rutile GeO2 [P42/mnm], Fe on Ge's site, charge +1, spin 3/2, about D2h symmetry, nucleus: Ge with 6 O at 1.87 to 1.97 Å, 3.47 Å from the atom with the most spin, mean of 4 alike by r2SCAN on HSE06 geometries (remark: the sign means little, as η is near 1) => ⁷³Ge NQCC (eQV_zz/h) -20.4 MHz
monoclinic Ga2O3, germanium-zinc pair (GeGa–ZnGa), charge +1, spin 1/2, on the Ga site with 4 O at a mean 1.84 Å and the Ga site with 4 O at a mean 1.84 Å, about C1 symmetry, nucleus: Ge with 4 O at 1.74 to 1.78 Å, part of the defect, 4.73 Å from the atom with the most spin by r2SCAN on HSE06 geometries => ⁷³Ge NQCC (eQV_zz/h) -18.5 MHz, local spin population from Voronoi analysis 0.000 electrons